DFT results

- MgCoCuZn (Pmmm), on the lattice of MgRhCuZn: r2SCAN net magnetic moment 0.42 μB per atom
- AsSe (P21/c), -1% uniaxial strain along [010]: r2SCAN+D3(BJ) longest distance from As to its first shell of neighbours 2.585 Å
- CoPt (Pmma), P = 20 GPa: PBEsol bulk modulus 347 GPa
- CrCd<sub>3</sub>Te<sub>4</sub> (P-43m), in the CrCu<sub>3</sub>Te<sub>4</sub> lattice: HSE06 density of states within about 0.2 eV of the Fermi level 0.292 states/eV per atom, spin polarisation near the Fermi level 85.85 %, largest spin moment on one atom 4.043 μB
- TaMnNiRh (I-4m2): PBEsol density of states within about 0.4 eV of the Fermi level 0.833 states/eV per atom, shear modulus (Hill average) 99.09 GPa, Young's modulus (Hill average) 258.6 GPa, highest zone-centre vibration of the computed cell 246.0 cm⁻¹, largest spin moment on one atom 2.407 μB, Poisson's ratio (Hill average) 0.305
- BaCaP (P4/nmm): HSE06 lowest optical phonon at the zone centre (negative if imaginary) 48.78 cm⁻¹
- ordered K<sub>0.5</sub>Rb<sub>0.5</sub>CdIrCl<sub>6</sub> (C2), uniaxial [100] strain of +2%: r2SCAN lattice constant a 15.82 Å, lattice constant b 11.31 Å, lattice constant c 6.510 Å, density 3.654 g/cm³, mean distance to the nearest neighbour 2.485 Å, shortest distance from Rb to its first shell of neighbours 3.226 Å
- Fe<sub>4</sub>PtNi (Cmmm), (001) in-plane biaxial strain of -1.6%: PBEsol longest distance from Ni to its first shell of neighbours 2.606 Å, strain normal to the (001) plane 2.570 %
- MnNiSi<sub>4</sub> (P4/mmm): r2SCAN density of states within about 0.2 eV of the Fermi level 0.467 states/eV per atom
- ZrNiGa (P-62m): SCAN density of states within about 0.2 eV of the Fermi level 0.339 states/eV per atom
- Ba<sub>5</sub>As<sub>2</sub>OSe (P4/mmm): RS-DDH theoretical band gap 1.20 eV
- UFe3B2 (P6/mmm), +3% biaxial strain in the (0001) plane: CHGNet 0.3.0 (machine-learned potential) energy relative to the unstrained cell 11.07 meV/atom, mean in-plane stress, positive in tension 5.683 GPa
- LiScRhPt (F-43m): HSE06 elastic constant C44 57.78 GPa, Poisson's ratio (Hill average) 0.337, longitudinal speed of sound in a polycrystal 4.469 km/s, transverse speed of sound in a polycrystal 2.215 km/s, elastic Debye temperature 300.8 K
- HfZrO4 (P21/c): PBEsol theoretical smallest direct gap 3.675 eV
- Au<sub>2</sub>CuAlTe<sub>4</sub> (Fmm2): PET-OMat-S (machine-learned potential) volume 29.3 Å³ per atom
- ZrAuSn (P-6m2): SCAN+rVV10 (remark: doubtful: it includes the strain energy of another functional's geometry) formation energy -0.63 eV per atom